| Compound | Symmetry | Case | lab value | Functional | Remark | Electron effective mass [m_e] |
|---|---|---|---|---|---|---|
| Cs2AuSb | Cmcm | - | - | r2SCAN meta-GGA | doubtful | 0.61 |
| KCdCO3H | No. 187 | - | - | SCAN | - | 0.36 |
| C17H15AsO4 | No. 1 | - | - | HSE06+D3(BJ) | doubtful | 2.80 |
| ZnMgSe2 | Cm | Cm order | - | r2SCAN meta-GGA | - | 0.17 |
| rhombohedral perovskite KNbO3 | - | +2.25% [11-20]/[1-100] shear strain | - | HSE06 hybrid DFT | - | 0.69 |
| RbInS2 | R-3m | - | - | DFT (PBEsol) | - | 0.20 |
| Hf3PtS8 | No. 164 | - | - | rev-vdW-DF2 | - | 0.56 |
| Cd2SnO4 | C2/m | - | Cd2SnO4 (phase not stated): electron mass 0.25 m_e (film, degenerate n-type, highest value among samples, infrared plasma reflectivity) | DFT (PBEsol) | - | 0.22 |
| BaPdS2 | No. 63 | - | - | TASK | - | 0.68 |
| SiHF3 | No. 173 | 8 GPa | - | r²SCAN+rVV10 | doubtful | 2.59 |
| Mg4SSe2Te | No. 21 | -1.6% uniaxial deformation along [001] | - | DFT (PBEsol) | - | 0.20 |
| B6NP5 | No. 25 | +3% isotropic strain within the (001) plane | - | r²SCAN+D4 | - | 0.37 |
| InVO4 | No. 88 | +4.5% [100]/[001] shear strain | - | DFT (PBEsol) | - | 1.12 |
| Mg2Zn4Se4TeS | No. 8 | - | - | DFT (PBEsol) | - | 0.13 |
| C5H4N2O3Se2 | No. 2 | constrained to the C5H4N2O3S2 lattice | - | HSE06+D3 | - | 2.40 |
| P4S9 | No. 14 | +1% uniaxial deformation along [100] | - | r²SCAN+D3(BJ) | doubtful | 1.61 |